DFT results

formula & system & functional & remark & shift of the centroid of the O K-edge absorption (relative to the same atom without the defect, mean over the 5 sites where it's bonded to 1 In, 1 Ga and 2 Zn) [eV] & change in centroid energy of an atom's O K-edge absorption on introducing the defect, averaged over the 4 sites with a first coordination shell of 1 In and 3 Zn [eV] \\
\hline
amorphous InGaZnO4 & O atom (of those within 4 Å) whose 1s level changes most at an O vacancy (charge 0) & r²SCAN with a full core hole & such values missed their lab check; a learned potential made the glass; some sites may ionize in a larger cell; some sites include a lasting rearrangement of the glass & -0.22 & -0.29 \\